DFT results

[vdW-DF2] filled skutterudite PrFe4P12 (remark: 4f moments left out): μ_spin(Fe) = 0.00 μB